R-3c Ti2O3(01-12) on Fm-3m HfO2(110)
functional: r2SCAN+rVV10
shortest interatomic distance across the interface: 1.87 Å
interface dipole Δ: 0.51 eV